PET-OMat-S (machine-learned potential) gives Fe6PtCo (P4/mmm) (remark: without LO-TO splitting) a highest-frequency Γ mode without LO–TO splitting of 278 cm⁻¹. PET-OMAD-S (machine-learned potential) predicts that trigonal ordered Sn$_{0.25}$Si$_{1.25}$Ge$_{0.5}$C (P3m1, No. 156) has a mean atomic volume of 14.2 A^3/atom. PBE+D3(BJ) gives monoclinic AlB$_{3}$As$_{4}$ (C2/m, No. 12) a ΔH$_{f}$ of 0.09 eV/atom. PW91 gives orthorhombic ordered PbHf$_{0.5}$Ti$_{0.5}$O$_{3}$ (Amm2, No. 38) a calculated lowest direct bandgap of 2.237 eV.